Simulation summary

pristine AlN(10-10) after adsorption of 6.5 HCl/nm², surface unit cell of 0.93 nm² by r2SCAN+rVV10 (remark: from a provisional projection) -> H-N ICOHP (avg.), added H attached to 1 N -8.49 eV, average H–N ICOBI of added H atoms coordinated to 1 N 0.81